Relaxed structures from a DFT study of interstitial B in Ga7AlAs8 (F-43m)

They can include metastable forms and reference structures, such as a clean host or a free molecule. Learned potentials proposed many of the starting structures, and made any amorphous part.

A periodic cell (Al4As32BGa28, charge -1), relaxed in r2SCAN with forces of up to 0.33 eV/Å left:
65
Lattice="0 11.3396 0 -11.3396 0 0 0 0 11.3396" pbc="T T T"
Al -11.328 5.668 0.009
Al -5.623 11.334 -0.001
Ga -8.508 2.76 0.053
Ga -2.853 2.861 0.073
Ga -0.066 0.258 0.532
As -7.05 1.39 1.432
As -9.918 4.237 1.425
As -7.099 7.121 1.419
As -1.384 7.141 1.373
As -4.164 9.955 1.4
As -4.307 4.28 1.453
As -9.929 9.934 1.497
As -1.526 1.637 1.764
Ga -8.487 5.661 2.841
Ga -2.831 5.731 2.785
Ga -5.614 8.518 2.794
Ga -8.477 0.004 2.866
Ga -5.717 2.832 2.862
Ga -11.328 8.453 2.892
Ga -2.873 11.335 2.947
Ga -11.292 2.959 3.016
As -4.264 7.075 4.248
As -7.059 9.9 4.226
As -9.892 1.419 4.299
As -4.32 1.426 4.267
As -7.13 4.228 4.302
As -1.429 4.38 4.293
As -9.915 7.023 4.299
As -1.405 9.894 4.279
Ga -2.893 2.897 5.582
Ga -8.461 8.461 5.645
Al -5.687 5.652 5.675
Ga -2.834 8.472 5.665
Al -11.326 11.324 5.667
Ga -5.695 11.325 5.653
Ga -8.557 2.846 5.793
Ga -11.297 5.602 5.796
As -1.542 1.404 6.883
As -4.343 9.84 7.027
As -9.838 9.915 7.043
As -7.014 1.426 7.086
As -4.254 4.266 7.101
As -7.128 7.003 7.112
As -1.405 7.071 7.091
As -10.106 4.035 7.294
Ga -2.929 11.328 8.308
Ga -11.258 8.457 8.415
Ga -8.294 11.22 8.449
Ga -8.571 5.541 8.507
Ga -2.814 5.659 8.523
Ga -5.658 8.383 8.507
Ga -5.626 2.825 8.553
Ga -0.451 2.347 8.84
As -1.23 10.13 9.573
B -0.299 0.572 9.905
As -9.643 1.221 9.879
As -4.185 1.389 9.931
As -9.909 7.07 9.921
As -4.158 7.12 9.939
As -6.983 9.839 9.936
As -7.083 4.225 9.958
As -1.446 4.251 9.985
Ga -2.64 8.699 11.222
Ga -5.663 5.714 11.338
Ga -8.526 8.539 11.326

A periodic cell (Al4As32BGa28, atomic moments summing to 0.5 μB), relaxed in r2SCAN with forces of up to 0.26 eV/Å left:
65
Lattice="0 11.3396 0 -11.3396 0 0 0 0 11.3396" pbc="T T T"
Ga -2.786 2.8 0.003
Al -0.002 5.673 0.004
Ga -8.543 8.556 0.001
Al -5.664 11.337 0.005
Ga -0.027 11.328 0.834
As -7.1 1.403 1.415
As -9.936 4.238 1.415
As -4.239 4.248 1.393
As -7.092 7.107 1.392
As -1.391 7.135 1.4
As -4.199 9.948 1.399
As -1.509 1.576 1.739
As -9.773 9.838 1.731
Ga -5.677 2.848 2.81
Ga -8.489 5.664 2.807
Ga -2.837 5.706 2.794
Ga -5.629 8.505 2.793
Ga -8.399 0.04 2.98
Ga -11.296 2.942 2.984
Ga -0.009 8.433 2.951
Ga -2.905 11.328 2.955
As -7.081 4.26 4.241
As -4.261 7.079 4.242
As -9.903 1.434 4.317
As -4.322 1.429 4.288
As -1.444 4.324 4.282
As -9.909 7.016 4.286
As -7.014 9.895 4.279
As -1.432 9.903 4.301
Ga -2.862 2.858 5.647
Ga -8.475 8.472 5.643
Ga -8.478 2.861 5.69
Al -5.672 5.666 5.674
Ga -0.008 5.658 5.691
Ga -2.861 8.478 5.68
Ga -5.681 11.33 5.691
Al -0.003 11.334 5.684
As -1.438 1.451 7.031
As -9.883 9.897 7.027
As -7.052 1.436 7.081
As -9.903 4.286 7.082
As -4.268 4.254 7.102
As -1.435 7.038 7.059
As -7.083 7.07 7.103
As -4.302 9.902 7.061
Ga -2.907 0.032 8.38
Ga -0.021 2.883 8.426
Ga -11.301 8.43 8.377
Ga -8.451 11.316 8.422
Ga -5.666 2.835 8.539
Ga -8.502 5.671 8.539
Ga -2.845 5.661 8.517
Ga -5.677 8.491 8.52
As -1.367 9.966 9.589
As -10.024 1.308 9.709
As -4.231 1.401 9.932
As -1.406 4.246 9.925
As -9.936 7.105 9.931
As -4.221 7.114 9.936
As -7.091 9.933 9.925
As -7.151 4.187 9.959
B -0.066 11.287 10.236
Ga -8.64 2.698 11.331
Ga -5.684 5.658 11.334
Ga -2.716 8.619 11.261

A periodic cell (Al8As64BGa56, atomic moments summing to 0.5 μB), relaxed in r2SCAN with forces of up to 0.20 eV/Å left:
129
Lattice="-11.3396 0 11.3396 0 11.3396 11.3396 -11.3396 11.3396 0" pbc="T T T"
Ga -2.783 2.784 0.004
Ga -5.664 5.675 0.017
Ga -11.335 11.357 0.82
As -4.229 4.234 1.399
As -7.105 7.109 1.402
As -9.806 9.801 1.73
As -1.538 1.535 1.754
Ga -5.662 2.841 2.824
Ga -11.362 8.426 2.979
Ga -14.254 11.311 2.982
Ga -8.423 11.364 2.974
Ga -11.31 14.261 2.98
As -7.071 4.266 4.239
As -4.26 7.079 4.237
As -4.296 1.437 4.311
As -1.432 4.305 4.313
As -9.9 7.038 4.312
As -12.765 9.91 4.331
As -7.034 9.904 4.313
As -9.901 12.775 4.327
Al -5.668 5.677 5.672
Ga -14.192 8.484 5.714
Ga -8.491 8.494 5.707
Al -11.336 11.349 5.712
Ga -14.184 14.19 5.707
As -7.055 1.43 7.043
As -9.899 4.28 7.044
As -1.433 7.054 7.047
As -4.279 9.896 7.046
As -4.269 4.267 7.112
As -12.761 7.067 7.115
As -7.075 7.074 7.116
As -15.608 9.916 7.111
As -9.914 9.92 7.107
As -12.761 12.767 7.111
As -7.062 12.764 7.113
As -9.911 15.614 7.111
Ga -5.683 2.833 8.514
Ga -8.502 5.654 8.516
Ga -11.335 8.495 8.516
Ga -5.657 8.5 8.518
Ga -14.183 11.34 8.516
Ga -8.487 11.339 8.518
Ga -11.335 14.19 8.518
Ga -14.175 17.017 8.516
As -10.006 1.332 9.62
As -1.337 10.001 9.645
As -12.739 4.222 9.922
As -7.14 4.195 9.947
As -15.595 7.082 9.925
As -9.919 7.072 9.93
As -18.456 9.942 9.917
As -12.757 9.918 9.925
As -7.068 9.923 9.934
As -4.221 12.744 9.915
As -15.603 12.757 9.93
As -9.916 12.759 9.924
As -12.753 15.606 9.934
As -7.074 15.603 9.924
As -9.936 18.459 9.908
As -4.196 7.138 9.95
Ga -8.636 2.695 11.288
Al -11.341 5.654 11.338
Ga -5.67 5.665 11.316
Ga -19.887 8.549 11.339
Ga -14.177 8.5 11.338
Ga -8.498 8.5 11.334
Ga -2.7 8.629 11.298
Al -17.029 11.341 11.336
Ga -11.337 11.34 11.337
Al -5.648 11.351 11.336
Ga -14.176 14.177 11.335
Ga -8.495 14.182 11.333
Al -11.332 17.036 11.333
As -9.945 4.208 12.743
As -12.754 7.077 12.745
As -7.077 7.076 12.741
As -15.604 9.924 12.739
As -9.917 9.918 12.747
As -4.208 9.948 12.743
As -12.757 12.758 12.75
As -7.075 12.761 12.745
As -15.596 15.598 12.744
As -9.919 15.606 12.737
As -18.466 12.736 12.75
As -12.731 18.465 12.753
Ga -5.633 8.5 14.134
Ga -17.037 14.181 14.143
Ga -19.835 16.974 14.138
Ga -14.174 17.037 14.143
Ga -14.175 5.668 14.164
Ga -17.008 8.505 14.164
Ga -11.336 8.494 14.16
Ga -14.182 11.336 14.158
Ga -8.49 11.338 14.158
Ga -11.333 14.187 14.155
Ga -8.499 17.011 14.164
As -9.908 7.061 15.552
As -12.755 9.918 15.567
As -7.056 9.913 15.552
As -15.612 12.764 15.555
As -9.914 12.761 15.563
As -18.42 15.595 15.591
As -12.758 15.614 15.557
As -15.584 18.43 15.585
Ga -8.477 8.483 16.944
Ga -14.194 14.199 16.95
Ga -14.174 8.497 16.976
Al -11.337 11.346 16.969
Ga -16.991 11.358 17.017
Ga -8.493 14.181 16.976
Ga -22.66 17.025 17.012
Al -17.005 17.02 17
Ga -11.351 16.999 17.018
Ga -17.016 22.668 17.011
Ga -19.816 14.2 17.055
As -9.897 9.897 18.328
As -12.782 12.782 18.341
As -15.592 15.598 18.409
As -18.422 18.43 18.415
Ga -11.311 8.461 19.716
Ga -8.455 11.309 19.714
Ga -14.225 11.369 19.724
Ga -11.372 14.231 19.722
Ga -16.98 14.188 19.861
Ga -19.831 17.036 19.86
Ga -14.18 16.983 19.863
Ga -17.031 19.841 19.864
B -11.373 11.374 21.571

A periodic cell (Al4As32BGa28, charge +2, atomic moments summing to 0.6 μB), relaxed in r2SCAN:
65
Lattice="0 11.3396 0 -11.3396 0 0 0 0 11.3396" pbc="T T T"
Ga -8.543 2.794 0.024
Ga -5.662 5.677 0.013
Al 0 5.669 0.001
Ga -2.773 8.565 0.013
Al -5.669 11.338 0.001
Ga -11.335 0.004 0.873
As -7.103 1.393 1.415
As -9.945 4.235 1.414
As -4.25 4.251 1.418
As -7.088 7.088 1.416
As -1.399 7.098 1.415
As -4.241 9.938 1.414
As -1.565 1.55 1.671
As -9.789 9.773 1.671
Ga -5.688 2.844 2.819
Ga -8.494 5.65 2.817
Ga -2.843 5.691 2.827
Ga -5.647 8.495 2.826
Ga -8.422 0.018 2.953
Ga -11.32 2.917 2.953
Ga -0.042 8.415 2.957
Ga -2.924 11.296 2.955
As -7.084 4.255 4.244
As -9.916 1.423 4.282
As -4.32 1.429 4.285
As -1.435 4.318 4.292
As -9.908 7.018 4.285
As -4.264 7.075 4.253
As -7.02 9.903 4.292
As -1.434 9.906 4.296
Ga -2.89 2.884 5.633
Ga -8.455 8.45 5.633
Ga -8.493 2.846 5.663
Al -5.675 5.664 5.674
Ga -0.007 5.67 5.716
Ga -2.856 8.482 5.676
Ga -5.669 11.331 5.717
Al -0.001 11.337 5.658
As -1.453 1.45 6.992
As -9.889 9.886 6.992
As -7.072 1.448 7.088
As -9.89 4.267 7.087
As -4.266 4.269 7.105
As -7.071 7.072 7.104
As -1.438 7.075 7.093
As -4.264 9.9 7.092
Ga -2.896 0.088 8.386
Ga -0.089 2.905 8.373
Ga -11.25 8.443 8.386
Ga -8.433 11.248 8.374
Ga -5.662 2.844 8.523
Ga -8.494 5.677 8.523
Ga -2.84 5.667 8.523
Ga -5.672 8.498 8.521
As -9.986 1.351 9.72
As -1.345 9.993 9.699
As -4.25 1.407 9.929
As -7.111 4.227 9.938
As -1.405 4.249 9.924
As -9.932 7.088 9.929
As -4.219 7.121 9.933
As -7.089 9.932 9.925
B -11.331 0.007 10.183
Ga -2.843 2.846 11.315
Ga -8.494 8.496 11.315

A periodic cell (Al8As64BGa56, charge +2, atomic moments summing to 0.6 μB), relaxed in r2SCAN with forces of up to 0.10 eV/Å left:
129
Lattice="-11.3396 0 11.3396 0 11.3396 11.3396 -11.3396 11.3396 0" pbc="T T T"
Ga -5.67 5.668 0.004
Ga -11.353 11.346 0.849
As -4.248 4.245 1.415
As -7.09 7.087 1.42
As -1.56 1.558 1.684
As -9.785 9.784 1.654
Ga -11.366 8.429 2.961
Ga -14.257 11.314 2.973
Ga -8.428 11.368 2.959
Ga -11.311 14.256 2.969
As -7.077 4.258 4.248
As -4.258 7.077 4.248
As -4.305 1.437 4.314
As -1.438 4.3 4.314
As -9.898 7.041 4.307
As -12.759 9.918 4.309
As -7.046 9.896 4.308
As -9.911 12.766 4.308
Al -5.675 5.674 5.675
Ga -8.497 8.492 5.713
Al -11.341 11.346 5.71
Ga -14.191 14.187 5.71
As -7.083 1.43 7.073
As -9.905 4.258 7.063
As -4.273 4.267 7.112
As -12.764 7.078 7.099
As -7.078 7.072 7.117
As -1.438 7.075 7.069
As -15.601 9.916 7.099
As -9.92 9.918 7.101
As -4.266 9.898 7.062
As -12.766 12.765 7.105
As -7.077 12.762 7.101
As -9.916 15.6 7.102
Ga -8.509 5.66 8.523
Ga -11.343 8.499 8.511
Ga -5.668 8.504 8.523
Ga -14.18 11.335 8.513
Ga -8.501 11.339 8.512
Ga -17.017 14.172 8.522
Ga -11.338 14.178 8.514
Ga -14.177 17.009 8.522
As -9.993 1.342 9.688
As -1.349 9.983 9.693
As -12.754 4.247 9.912
As -7.132 4.208 9.947
As -15.598 7.077 9.923
As -9.922 7.082 9.926
As -4.213 7.127 9.944
As -18.428 9.925 9.915
As -12.759 9.919 9.925
As -7.08 9.924 9.926
As -15.595 12.758 9.926
As -9.92 12.757 9.924
As -4.246 12.754 9.909
As -12.755 15.598 9.927
As -7.078 15.595 9.922
As -9.924 18.428 9.913
Al -11.347 5.675 11.329
Ga -5.673 5.668 11.339
Ga -14.18 8.5 11.333
Ga -8.502 8.505 11.334
Al -17.007 11.339 11.331
Ga -11.341 11.34 11.337
Al -5.671 11.349 11.329
Ga -14.173 14.175 11.337
Ga -8.501 14.177 11.332
Al -11.335 17.009 11.331
Ga -19.908 14.108 11.369
Ga -14.118 19.894 11.373
As -12.764 7.079 12.747
As -7.084 7.085 12.747
As -15.603 9.918 12.744
As -9.921 9.918 12.746
As -4.231 9.96 12.748
As -7.081 12.76 12.745
As -15.596 15.596 12.745
As -9.919 15.599 12.742
As -9.958 4.235 12.752
As -18.443 12.728 12.756
As -12.759 12.758 12.752
As -12.725 18.444 12.754
Ga -19.833 16.984 14.149
Ga -16.983 19.834 14.145
Ga -14.174 5.672 14.17
Ga -17.001 8.502 14.171
Ga -11.339 8.496 14.153
Ga -14.184 11.337 14.155
Ga -8.495 11.335 14.152
Ga -17.028 14.187 14.154
Ga -11.34 14.185 14.154
Ga -5.676 14.171 14.17
Ga -14.187 17.029 14.151
Ga -8.505 16.996 14.171
As -9.92 7.065 15.556
As -12.762 9.915 15.561
As -7.061 9.919 15.554
As -15.613 12.759 15.557
As -9.913 12.763 15.556
As -18.424 15.595 15.589
As -12.761 15.615 15.555
As -15.588 18.431 15.583
Al -11.341 11.346 16.937
Ga -14.213 14.214 16.935
Ga -19.8 19.802 16.93
Ga -14.17 8.504 16.977
Ga -16.997 11.364 17.019
Ga -19.823 14.194 17.036
Ga -8.503 14.169 16.979
Ga -22.655 17.024 17.024
Al -17.01 17.019 16.994
Ga -11.363 16.995 17.021
Ga -14.189 19.829 17.032
Ga -17.028 22.659 17.026
As -9.902 9.898 18.3
As -12.786 12.781 18.31
As -15.599 15.6 18.402
As -18.423 18.424 18.413
Ga -14.239 11.427 19.706
Ga -11.432 14.232 19.711
Ga -22.578 19.774 19.7
Ga -19.785 22.576 19.707
Ga -17 14.192 19.837
Ga -19.826 17.012 19.842
Ga -14.191 17.002 19.838
Ga -17.011 19.829 19.842
B -11.337 11.33 21.509
Ga -19.828 19.828 22.648
Ga -14.18 14.18 22.653

A periodic cell (Al8As64BGa56, charge +2, atomic moments summing to 0.5 μB), relaxed in r2SCAN with forces of up to 0.15 eV/Å left:
129
Lattice="-11.3396 0 11.3396 0 11.3396 11.3396 -11.3396 11.3396 0" pbc="T T T"
As -1.406 1.419 1.417
As -4.248 4.248 1.426
As -7.092 7.09 1.426
As -9.919 9.93 1.421
Ga -2.839 5.671 2.847
Ga -5.667 8.498 2.847
As -12.708 9.972 4.19
As -4.247 1.422 4.25
As -7.084 4.255 4.259
As -1.419 4.251 4.255
As -9.915 7.091 4.251
As -4.254 7.085 4.259
As -7.088 9.92 4.253
As -9.887 12.793 4.26
Ga -14.102 8.575 5.592
Ga -2.84 2.844 5.675
Al -5.669 5.672 5.672
Ga -0.014 5.673 5.675
Ga -8.494 8.5 5.675
Ga -2.838 8.499 5.671
Ga -5.666 11.323 5.676
Al -11.307 11.371 5.682
As -7.091 1.422 7.094
As -9.915 4.248 7.093
As -4.256 4.257 7.086
As -12.749 7.078 7.081
As -7.083 7.083 7.086
As -1.422 7.087 7.091
As -15.6 9.927 7.081
As -9.921 9.918 7.081
As -4.251 9.916 7.092
As -7.092 12.739 7.085
As -12.761 12.757 7.079
As -9.938 15.586 7.085
Ga -5.667 2.844 8.501
Ga -8.495 5.671 8.502
Ga -2.841 5.668 8.502
Ga -11.324 8.523 8.525
Ga -5.671 8.499 8.503
Ga -0.001 8.498 8.501
Ga -8.511 11.327 8.516
Ga -2.839 11.335 8.502
Ga -14.157 11.355 8.524
Ga -11.351 14.168 8.515
Ga -5.726 14.181 8.504
Ga -8.496 16.953 8.503
Ga -14.112 5.594 8.574
Ga -17.084 8.562 8.571
As -9.924 1.419 9.935
As -7.087 4.251 9.922
As -15.6 7.078 9.935
As -9.922 7.077 9.92
As -4.251 7.089 9.921
As -12.756 9.925 9.928
As -7.084 9.917 9.92
As -1.419 9.918 9.921
As -15.602 12.758 9.92
As -9.927 12.752 9.922
As -4.26 12.77 9.901
As -12.764 15.595 9.918
As -9.909 18.418 9.902
As -12.711 4.192 9.97
As -18.485 9.968 9.966
As -7.099 15.581 9.95
Ga -5.667 5.673 11.328
Ga -8.511 8.512 11.331
Ga -2.84 8.501 11.34
Ga -11.336 11.342 11.346
Al -5.68 11.338 11.336
Ga -0.005 11.33 11.336
Ga -19.837 14.182 11.348
Ga -14.167 14.168 11.331
Al -11.346 17.001 11.336
Al -11.309 5.679 11.371
Ga -14.157 8.522 11.36
Al -16.999 11.368 11.371
Ga -2.854 14.15 11.357
Ga -8.523 14.156 11.358
Ga -5.689 16.99 11.37
Ga -8.527 19.825 11.355
As -7.092 7.083 12.743
As -15.597 15.586 12.745
As -9.888 4.256 12.793
As -12.76 7.076 12.76
As -15.602 9.918 12.761
As -9.926 9.918 12.756
As -4.261 9.901 12.772
As -18.421 12.792 12.793
As -12.761 12.752 12.754
As -7.083 12.755 12.759
As -9.926 15.597 12.757
As -12.781 18.419 12.773
Ga -2.853 11.358 14.147
Ga -11.35 8.511 14.17
Ga -5.725 8.503 14.184
Ga -19.836 11.348 14.184
Ga -14.166 11.328 14.17
Ga -8.523 11.355 14.159
Ga -22.672 14.182 14.184
Ga -16.986 14.213 14.217
Ga -11.324 14.155 14.159
Ga -5.68 14.177 14.179
Ga -19.807 17.032 14.214
Ga -14.177 16.952 14.185
Ga -8.503 16.996 14.179
Ga -11.322 19.824 14.151
As -9.938 7.083 15.59
As -12.762 9.916 15.597
As -7.098 9.948 15.585
As -15.596 12.739 15.59
As -9.925 12.754 15.6
As -12.732 15.579 15.584
As -18.308 15.713 15.713
As -15.757 18.262 15.666
B -17.08 16.937 16.944
Ga -8.496 8.5 16.958
Al -11.346 11.335 17.003
Ga -5.688 11.367 16.992
Ga -19.803 14.214 17.035
Ga -14.18 14.182 16.958
Ga -8.502 14.175 17
Ga -11.312 16.989 16.992
As -15.757 15.666 18.266
As -18.35 18.26 18.262
Al -15.7 18.313 18.299
As -9.909 9.899 18.421
As -12.781 12.77 18.422
Ga -8.532 11.356 19.828
Ga -11.324 14.149 19.827

A periodic cell (Al8As64BGa56, charge +2, atomic moments summing to 0.7 μB), relaxed in r2SCAN:
129
Lattice="-11.3396 0 11.3396 0 11.3396 11.3396 -11.3396 11.3396 0" pbc="T T T"
Ga -5.667 5.668 0.002
Ga -11.345 11.341 0.851
As -4.251 4.249 1.424
As -7.089 7.088 1.417
As -1.561 1.563 1.663
As -9.783 9.784 1.667
Ga -11.363 8.427 2.971
Ga -14.252 11.314 2.967
Ga -8.425 11.362 2.972
Ga -11.316 14.254 2.97
As -4.261 7.082 4.25
As -4.295 1.447 4.314
As -7.083 4.259 4.251
As -1.45 4.296 4.314
As -9.895 7.039 4.316
As -12.765 9.915 4.312
As -7.04 9.891 4.315
As -9.913 12.767 4.311
Al -5.673 5.672 5.674
Ga -8.497 8.496 5.718
Al -11.337 11.34 5.708
Ga -14.185 14.185 5.724
As -7.079 1.437 7.067
As -9.903 4.256 7.067
As -4.273 4.272 7.115
As -12.755 7.081 7.106
As -7.074 7.07 7.113
As -1.44 7.076 7.066
As -15.596 9.922 7.104
As -9.921 9.921 7.105
As -4.261 9.9 7.067
As -12.756 12.756 7.104
As -7.08 12.756 7.106
As -9.921 15.596 7.103
Ga -8.513 5.669 8.52
Ga -11.339 8.506 8.516
Ga -5.672 8.508 8.52
Ga -14.174 11.34 8.514
Ga -8.505 11.339 8.515
Ga -17.009 14.168 8.522
Ga -11.34 14.175 8.514
Ga -14.17 17.007 8.523
As -9.992 1.348 9.694
As -1.351 9.988 9.693
As -7.127 4.213 9.931
As -12.751 4.251 9.911
As -15.594 7.083 9.927
As -9.929 7.082 9.928
As -4.216 7.124 9.935
As -18.427 9.923 9.91
As -12.759 9.922 9.924
As -7.083 9.926 9.928
As -15.597 12.75 9.929
As -9.923 12.758 9.923
As -4.25 12.753 9.909
As -12.751 15.595 9.93
As -7.082 15.595 9.927
As -9.921 18.428 9.908
Al -11.345 5.672 11.334
Ga -5.672 5.667 11.34
Ga -14.174 8.504 11.334
Ga -8.509 8.508 11.331
Al -17.009 11.333 11.332
Ga -11.34 11.339 11.332
Al -5.671 11.345 11.33
Ga -14.171 14.169 11.332
Ga -8.505 14.174 11.332
Al -11.331 17.009 11.329
Ga -19.9 14.119 11.368
Ga -14.121 19.895 11.37
As -12.762 7.08 12.745
As -7.089 7.088 12.742
As -15.6 9.916 12.743
As -9.923 9.922 12.746
As -12.756 12.754 12.745
As -7.08 12.76 12.743
As -15.59 15.589 12.743
As -9.917 15.6 12.742
As -9.957 4.231 12.757
As -4.234 9.954 12.756
As -18.449 12.719 12.756
As -12.72 18.446 12.757
Ga -11.34 8.498 14.149
Ga -14.182 11.337 14.147
Ga -8.499 11.339 14.148
Ga -11.337 14.178 14.146
Ga -14.175 5.681 14.172
Ga -17.001 8.505 14.169
Ga -17.032 14.186 14.15
Ga -5.682 14.173 14.172
Ga -19.834 16.989 14.151
Ga -14.185 17.029 14.152
Ga -8.506 17 14.169
Ga -16.992 19.833 14.152
As -9.928 7.063 15.554
As -12.764 9.915 15.556
As -7.065 9.928 15.556
As -15.616 12.75 15.552
As -9.919 12.758 15.558
As -18.43 15.59 15.587
As -12.75 15.611 15.553
As -15.589 18.431 15.587
Ga -8.463 8.461 16.925
Al -11.339 11.334 16.938
Ga -14.218 14.216 16.925
Ga -14.17 8.507 16.976
Ga -16.998 11.36 17.024
Ga -19.824 14.191 17.041
Ga -8.51 14.167 16.975
Ga -22.66 17.019 17.023
Al -17.01 17.011 16.994
Ga -11.362 16.995 17.025
Ga -14.19 19.826 17.041
Ga -17.02 22.659 17.024
As -9.893 9.893 18.307
As -12.782 12.781 18.297
As -15.596 15.597 18.408
As -18.423 18.424 18.409
Ga -14.236 11.434 19.702
Ga -11.438 14.234 19.704
Ga -22.584 19.778 19.703
Ga -19.781 22.583 19.707
Ga -17.007 14.192 19.837
Ga -19.826 17.008 19.837
Ga -14.191 17.007 19.838
Ga -17.008 19.826 19.837
B -11.34 11.336 21.511
Ga -14.191 14.191 22.645
Ga -19.831 19.832 22.649

A periodic cell (Al4As32BGa28, atomic moments summing to 0.6 μB), relaxed in r2SCAN with forces of up to 0.27 eV/Å left:
65
Lattice="0 11.3396 0 -11.3396 0 0 0 0 11.3396" pbc="T T T"
Ga -11.309 0.002 0.018
Al -5.657 0.028 0.013
Ga -8.482 2.834 0.009
Al -11.292 5.662 0.007
As -4.201 4.166 1.326
As -7.145 7.11 1.325
As -7.063 1.436 1.443
As -1.385 1.41 1.43
As -9.881 4.258 1.436
As -1.342 7.133 1.38
As -9.909 9.926 1.435
As -4.189 9.974 1.393
Ga -2.655 5.537 2.635
Ga -5.755 8.623 2.655
Ga -8.475 0.002 2.845
Ga -11.296 2.83 2.839
Ga -8.445 5.672 2.85
Ga -2.789 0.006 2.877
Ga -5.646 2.875 2.852
Ga -11.323 8.529 2.879
As -4.7 6.569 3.472
As -9.912 1.396 4.261
As -4.234 1.429 4.255
As -7.044 4.277 4.325
As -1.376 4.254 4.267
As -9.89 7.086 4.252
As -7.046 9.926 4.27
As -1.437 9.889 4.311
B -4.161 7.207 5.208
Ga -5.619 0.011 5.691
Ga -8.494 2.828 5.658
Ga -2.816 2.833 5.67
Ga -11.299 5.69 5.682
Ga -8.493 8.511 5.674
Al -11.332 11.327 5.675
Al -5.619 5.718 5.807
Ga -2.801 8.529 5.868
As -7.068 1.424 7.083
As -1.378 1.433 7.084
As -4.196 4.232 7.128
As -9.896 4.252 7.085
As -7.095 7.132 7.135
As -9.889 9.943 7.09
As -1.327 7.089 7.156
As -4.222 9.999 7.176
Ga -8.471 0.015 8.51
Ga -2.785 0.048 8.531
Ga -11.305 2.842 8.508
Ga -5.651 2.829 8.509
Ga -8.493 5.672 8.512
Ga -2.775 5.665 8.528
Ga -11.278 8.524 8.524
Ga -5.658 8.551 8.532
As -9.901 1.42 9.931
As -4.241 1.406 9.916
As -1.372 4.239 9.945
As -7.068 4.253 9.924
As -9.919 7.079 9.915
As -4.232 7.091 9.911
As -1.379 9.935 9.927
As -7.084 9.948 9.953
Ga -2.795 2.767 11.292
Ga -5.641 5.672 11.328
Ga -8.549 8.514 11.298
Ga -2.816 8.51 11.315

A periodic cell (Al4As32BGa28, charge +3), relaxed in HSE06:
65
Lattice="0 11.3396 0 -11.3396 0 0 0 0 11.3396" pbc="T T T"
Al -5.665 0.005 0.016
Ga -8.524 2.814 0.029
Ga -2.865 2.805 0.014
Ga -5.704 5.633 0.023
Al -11.331 5.67 0.015
Ga -8.529 8.471 0.013
Ga -2.808 8.527 0.012
As -7.071 1.436 1.434
As -1.403 1.423 1.409
As -9.9 4.268 1.436
As -4.256 4.253 1.423
As -7.083 7.081 1.425
As -1.444 7.072 1.434
As -9.913 9.933 1.406
As -4.264 9.89 1.435
Ga -8.513 0.028 2.818
Ga -2.864 0.033 2.79
Ga -11.308 2.826 2.82
Ga -11.304 8.475 2.79
Ga -5.662 2.864 2.873
Ga -2.835 5.622 2.864
Ga -8.471 5.675 2.876
Ga -5.714 8.502 2.867
As -1.359 9.979 4.147
As -1.388 4.24 4.235
As -7.098 9.95 4.234
As -9.896 1.441 4.26
As -4.256 1.416 4.261
As -9.922 7.082 4.261
As -6.975 4.359 4.358
As -4.452 6.882 4.367
Ga -5.693 0.005 5.647
Ga -2.841 2.875 5.616
Ga -11.331 5.644 5.647
B -5.772 5.567 5.598
Ga -8.461 8.495 5.616
Ga -2.725 8.614 5.581
Al -11.315 0.022 5.68
Ga -8.469 2.869 5.671
As -4.452 4.362 6.902
As -6.974 6.883 6.903
Al -4.353 6.983 6.934
As -7.081 1.417 7.08
As -1.45 1.439 7.063
As -9.92 4.255 7.082
As -1.431 7.098 7.075
As -9.898 9.885 7.062
As -4.237 9.909 7.078
Ga -8.535 0.012 8.476
Ga -2.804 0.018 8.527
Ga -11.324 2.801 8.479
Ga -5.721 2.857 8.513
Ga -8.48 5.616 8.513
Ga -11.319 8.53 8.525
Ga -2.766 5.627 8.586
Ga -5.708 8.572 8.587
As -9.923 1.411 9.925
As -4.27 1.427 9.895
As -1.398 4.182 9.945
As -9.91 7.068 9.896
As -4.261 7.076 9.935
As -7.154 9.94 9.946
As -1.409 9.926 9.925
As -7.107 4.229 9.957
Ga -11.335 0.002 11.338

A periodic cell (Al4As32BGa28, charge +2, net moment 1 μB), relaxed in HSE06 with forces of up to 0.13 eV/Å left:
65
Lattice="0 11.3396 0 -11.3396 0 0 0 0 11.3396" pbc="T T T"
Ga -8.538 2.801 0.04
Ga -5.665 5.674 0.017
Al -0.004 5.669 -0.001
Ga -2.772 8.567 0.023
Ga -11.33 0.009 0.869
As -7.101 1.384 1.411
As -9.955 4.238 1.412
As -4.244 4.246 1.409
As -7.092 7.095 1.41
As -1.397 7.098 1.412
As -4.24 9.942 1.413
As -1.567 1.556 1.665
As -9.783 9.772 1.665
Ga -5.696 2.85 2.807
Ga -8.488 5.642 2.808
Ga -2.85 5.696 2.819
Ga -5.643 8.489 2.82
Ga -8.423 0.02 2.952
Ga -11.319 2.916 2.953
Ga -0.035 8.412 2.951
Ga -2.926 11.304 2.953
As -7.079 4.259 4.248
As -9.914 1.424 4.288
As -4.327 1.44 4.277
As -1.444 4.317 4.281
As -9.9 7.011 4.277
As -4.265 7.073 4.258
As -7.022 9.895 4.281
As -1.438 9.899 4.287
Ga -2.882 2.875 5.634
Ga -8.463 8.456 5.634
Ga -8.488 2.85 5.669
Al -5.674 5.665 5.682
Ga -0.009 5.668 5.709
Ga -2.859 8.48 5.683
Ga -5.67 11.329 5.708
Al -0.007 11.332 5.652
As -1.442 1.446 6.999
As -9.892 9.896 6.998
As -7.068 1.446 7.091
As -9.892 4.27 7.091
As -4.26 4.264 7.101
As -7.074 7.079 7.103
As -1.438 7.071 7.098
As -4.268 9.9 7.1
Ga -2.895 0.091 8.39
Ga -0.095 2.91 8.385
Ga -11.247 8.443 8.39
Ga -8.428 11.244 8.384
Ga -5.663 2.85 8.526
Ga -8.488 5.675 8.527
Ga -2.852 5.672 8.527
Ga -5.665 8.486 8.529
As -9.98 1.358 9.728
As -1.342 9.996 9.704
As -4.26 1.405 9.926
As -7.114 4.224 9.947
As -1.416 4.26 9.926
As -9.934 7.079 9.925
As -7.08 9.923 9.925
As -4.214 7.123 9.956
B -11.328 0.011 10.175
Ga -2.848 2.843 11.305
Ga -8.495 8.491 11.305
Al -5.669 11.334 11.338
